DFT results

a-In–Ga–Zn–O with cation ratio In:Ga:Zn = 3:2:1, In atom (bonded to 5 O; 3.88 Å from the defect) at an O vacancy with one H 2.8 Å away (charge -1; as H on metal; the missing O was bonded to 4 In; the metals nearest to the vacant site are In at 1.7 Å, In at 2.0 Å, In at 2.2 Å, In at 2.4 Å and Ga at 3.4 Å); r2SCAN (remark: such values missed their lab check, which had only other elements; a learned potential made the glass; it may ionize in a larger cell; metals trap two of the electrons, and in HSE06 such forms are almost never as stable as charge +1); ¹¹⁵In NQCC (C_Q) 239 MHz; asymmetry parameter of the nuclear quadrupole interaction 0.68
cubic scandia, Sc vacancy defect adjacent to a Ge substitutional on Sc, in the lowest-lying minimum on its diffusion path; r2SCAN (remark: a rival form or path lies close; not checked against measurements); lowest eigenvalue of the elastic dipole tensor in charge state -2, with the Fermi level at the VBM (positive for lattice expansion) -1.0 eV; middle of the three eigenvalues of the elastic dipole P, charge state q = -2, Fermi level pinned at the VBM, P > 0 for expansion 0.5 eV; elastic dipole tensor, max. principal value (q = -2, E_F at VBM, > 0 for expansion) 4.7 eV
IrO(acac)* → IrO* + acac* on Ir(100), acac: acetylacetonate; harmonic transition-state theory on optB88-vdW//rev-vdW-DF2 (remark: the same calculation in rev-vdW-DF2 missed its lab check on barriers; the barrier may be too low, as DFT didn't follow the whole path); 200 °C forward rate constant, log10(k/s⁻¹) 3.4; 300 °C forward rate constant, log10(k/s⁻¹) 5.1; 400 °C forward rate constant, log10(k/s⁻¹) 6.3; log10(k_rev/s⁻¹) at 300 °C, per site at unit coverages -4.4
a free-standing (011) film of 8 cation layers cut from polar orthorhombic (Pca21) HfO2, polar axis c, 1×2 cell, with 1 × (OH⁻ added on the positive face and H⁺ added on the negative face) per 74 Å² cell; r²SCAN+rVV10 (remark: not checked against measurements; includes the effect of the field from its faces' net charge); half the slab's total excess 2D stress along the 5.22 Å lattice vector (tensile positive) -0.99 N/m; surface excess stress per side of the slab, at right angles to the 5.22 Å cell axis (negative if compressive) 3.06 N/m; abs. excess shear stress (per face, along the 5.22 Å cell axis) 1.33 N/m